Calculated properties

DFT (r2SCAN) gives ruthenium monosilicide (space group Pm-3m) (under uniaxial strain perpendicular to (111), in-plane lattice parameters fixed) (remark: past the first instability in r2SCAN) a length of the most stretched Ru–Si bond at 63% tensile strain of 4.112 Å, a length of the most stretched Ru–Si bond at 66% tensile strain of 4.188 Å, a length of the most stretched Ru–Si bond at 69% tensile strain of 4.264 Å and a length of the most stretched Ru–Si bond at 72% tensile strain of 4.339 Å.